First-principles data

Formula, Symmetry, System, Functional, Remark, Result
monoclinic In₂Sr₂O₅(100) surface, C2/m, 19.2 Å thick film, r²SCAN+rVV10, -, ionisation energy 4.16 eV
hexagonal AlNbTi, P6₃/mmc, -, r2SCAN, -, unit cell dimension a 4.607 Å; lattice constant c 5.441 Å; density ρ 5.571 g/cm3; nearest-neighbor distance averaged over all atoms 2.680 Å; shortest interatomic distance 2.660 Å
Ca2La2Ir, P2/m, "Pt substituting for Ir, 1 in 6", optB88-vdW, doubtful: it includes the strain energy of another functional's geometry, substitution energy -0.69 eV
Hf8Sn, I4/mmm, "(101) surface, 7.8 Å film", r²SCAN+SOC, -, work function Φ 3.55 eV
rhombohedral IrCa₄O₆, R-3c, "Hf atom occupying a Ca lattice site (6-fold site), substitution level 1/16", r²SCAN0, -, calculated widest gap in the density of states around E_F 2.849 eV; total spin moment per cell 2 μB; maximum site-projected spin moment 0.699 μB
trigonal Eu₂H₃Cl, P-3m1, "I atom occupying a Cl lattice site, substitution level 1/4", HISS, -, calculated widest gap in the density of states around E_F 1.911 eV; calculated E_LUMO − E_HOMO 1.911 eV; total spin moment per cell 56 μB; maximum site-projected spin moment 6.826 μB
monoclinic Rh₄Cr₃, C2/m, -, AM05, doubtful: it includes the strain energy of another functional's geometry, E_form -0.01 eV per atom
tetragonal Al₂Co₂Ti, I4/mmm, "Pb atom occupying an Al lattice site, substitution level 1/10", PET-OMat-S (machine-learned potential), -, substitution energy 2.14 eV